Mn$_2$Zr$_2$CSn$_2$ [I4/mmm, #139] by r2SCAN (remark: doubtful) → mean atomic volume 18 A^3/atom
triclinic AsF$_3$O$_4$Pb$_3$ [#1] by SevenNet-0 (machine-learned potential) → frequency of the lowest Γ-point optical mode (negative values denote imaginary frequencies) 31.56 cm⁻¹
alpha-SeSn by rev-vdW-DF2 → harmonic mean of the directional hole effective masses 0.266 m_0, median optical transition energy E$_{med}$ 2.418 eV [expt.: hole mass = 0.15 m_e (orthorhombic, density-of-states)]
Fe8Ag [I4/mmm] by EV93 → density of states within about 0.2 eV of the Fermi energy 0.780 states/eV per atom, spin polarisation near the Fermi level -53.09 %, highest spin moment of any atom 2.565 Bohr magnetons
tetragonal HfMgTe$_4$Tl$_2$ [#125] by PET-OMAD-S (machine-learned potential) → ω$_{max}$(Γ) of the simulation cell 269.6 cm⁻¹, energy relative to the I$\bar{4}$2m ordering 2.989 meV atom⁻¹
cubic AlHfNiPd [#216], using the HfPdAuAl cell parameters by HSE06 → density of states within about 0.2 eV of the Fermi energy 0.513 states/eV per atom, spin polarisation near the Fermi level 2.57 %, highest spin moment of any atom 0.273 Bohr magnetons
ZnAu5P [P4/mmm] by PET-OMat-S (machine-learned potential) → C$_{44}$ 15.84 GPa, Poisson's ratio (Hill) 0.434, speed of sound (longitudinal, polycrystalline) 3.019 km/s, speed of sound (shear waves, polycrystal) 1.034 km/s, Debye temperature from elastic wave velocities 133.8 K
hexagonal LuTe [#187] by LDA → density of states within about 0.2 eV of the Fermi energy 0.983 states/eV per atom, average electron speed at the Fermi level 3.786 10⁵ m/s
TiIn2AlO6 [R3] by PBEsol → density of states within about 0.2 eV of the Fermi energy 0.386 states/eV per atom, spin polarisation near the Fermi level 79.26 %, highest spin moment of any atom 0.530 Bohr magnetons
tetragonal CuPt$_2$Sc [#123] by WC → formation energy per atom -0.9 eV atom⁻¹
orthorhombic Mg$_2$Se$_3$Sn$_2$Te [#38] by LDA → theoretical energy band gap 0.0 eV
triclinic Ag$_4$AuLa$_2$Pd [#1], P1 chemical order, 67% hetero-pairs by PBEsol → mean atomic volume 21 A^3/atom
orthorhombic C$_2$HfN$_2$Ti$_3$ [#47], biaxially strained by +1% in the (001) plane by MS2 → density of states within about 0.2 eV of the Fermi energy 0.287 states/eV per atom
tetragonal MnZr$_2$ [#139] by LDA (VWN) → density of states within about 0.2 eV of the Fermi energy 1.442 states/eV per atom, average electron speed at the Fermi level 2.337 10⁵ m/s
tetragonal HfO$_6$SrTi$_2$ [#123] by r2SCAN → formation energy per atom -3.0 eV atom⁻¹
hexagonal AgIn$_3$Ir$_2$Y$_3$ [#189] by optB88-vdW → density of states within about 0.2 eV of the Fermi energy 0.667 states/eV per atom